Calculated properties

Pr2ZnIn in Fm-3m was studied in DFT (r2SCAN) (remark: 4f moments left out), where its net magnetic moment equals 0.00 μB/atom.
Within r2SCAN+rVV10, As2 Mg1 O6 in P-31m, #162 is found to have a net magnetic moment of 0.00 μB/atom.
Within DFT (r2SCAN), Au2 Ca2 O3 in Pmm2, #25 (remark: the magnetic order is undecided) is found to have a net magnetic moment of 0.00 μB/atom.
Within DFT (r2SCAN), B2 Co4 Fe1 Ti3 in P4/mbm, #127 (remark: the magnetic order is undecided) is found to have a net magnetic moment of 0.14 μB/atom.
Within r2SCAN+rVV10, O5 Sn2 Sr1 in Pnma, #62 is found to have a net magnetic moment of 0.00 μB/atom.
Within r2SCAN+U, O24 Ti15 V1 in P1, #1 (remark: the magnetic order is undecided) is found to have a net magnetic moment of 0.00 μB/atom.
Mg1 O4 Ti3 in Fm-3m, #225 was studied in r2SCAN+U, where its net magnetic moment equals 0.00 μB/atom.
Ba1 O6 Pd1 Sc2 in C2/m, #12 was studied in DFT (r2SCAN), where its net magnetic moment equals 0.00 μB/atom.
Within DFT (r2SCAN), Co4 Ir5 Ni1 in P2/c, #13 is found to have a net magnetic moment of 0.86 μB/atom.
Within DFT (r2SCAN), GaNb3N6 in Pnma is found to have a net magnetic moment of 0.00 μB/atom.
Within DFT (r2SCAN), Cu2 Ge2 O5 in Cmmm, #65 is found to have a net magnetic moment of 0.00 μB/atom.
Ca1 Cu1 Li3 Te3 in P21/m, #11 was studied in r2SCAN+rVV10, where its net magnetic moment equals 0.00 μB/atom.
Within r2SCAN+U, Ca2 O8 V3 in C2/m, #12 (remark: the magnetic order is undecided) is found to have a net magnetic moment of 0.23 μB/atom.
Within DFT (r2SCAN), Mg1 O5 Ru2 in C2/m, #12 is found to have a net magnetic moment of 0.00 μB/atom.
Within DFT (r2SCAN), O5 Sr4 Zn1 in P-1, #2 is found to have a net magnetic moment of 0.00 μB/atom.
Within DFT (r2SCAN), B2 Ba2 F14 Si1 in C2/m, #12 is found to have a net magnetic moment of 0.00 μB/atom.
Within DFT (r2SCAN), C2 Hf1 Mn2 in R-3m, #166 is found to have a net magnetic moment of 0.93 μB/atom.
NaCaMgAlSi4O12 in C2 was studied in DFT (r2SCAN), where its net magnetic moment equals 0.00 μB/atom.
B20 P20 Si1 in I41md, #109 was studied in DFT (r2SCAN), where its net magnetic moment equals 0.00 μB/atom.
O7 S1 Sr1 Ta1 in P1, #1 was studied in DFT (r2SCAN), where its net magnetic moment equals 0.00 μB/atom.
Fe5Pd in P4/nmm was studied in DFT (r2SCAN) (remark: the magnetic order is undecided), where its net magnetic moment equals 0.00 μB/atom.
C2 F3 N1 in R3m, #160 was studied in HSE06+D3, where its net magnetic moment equals 0.00 μB/atom.
PtVO2 in C2/m was studied in r2SCAN+U (remark: the magnetic order is undecided), where its net magnetic moment equals 0.32 μB/atom.
Within DFT (r2SCAN), C1 Cr2 N2 Ti1 in P-3m1, #164 is found to have a net magnetic moment of 0.00 μB/atom.
Within r2SCAN+rVV10, Pt2 Te5 Y2 in P42/m, #84 is found to have a net magnetic moment of 0.00 μB/atom.
Within DFT (r2SCAN), As1 Cs1 Ra1 in F-43m, #216 is found to have a net magnetic moment of 0.00 μB/atom.
Within r2SCAN+rVV10, Cu1 F7 O1 Sn1 in P-1, #2 (remark: the magnetic order is undecided) is found to have a net magnetic moment of 0.15 μB/atom.
Within hybrid DFT (HSE06), Cs2 Ni1 O3 in Cmcm, #63 is found to have a net magnetic moment of 0.00 μB/atom.
Within DFT (r2SCAN), Mn6UO12 in P-1 is found to have a net magnetic moment of 0.42 μB/atom.
Cr1 Hf3 N5 in C2/m, #12 was studied in DFT (r2SCAN), where its net magnetic moment equals 0.00 μB/atom.
Ag3 Mg3 Sc4 in Amm2, #38 was studied in DFT (r2SCAN), where its net magnetic moment equals 0.00 μB/atom.
Within HSE06+D3, Ge1 Se6 Y2 Zr1 in P21/c, #14 is found to have a net magnetic moment of 0.00 μB/atom.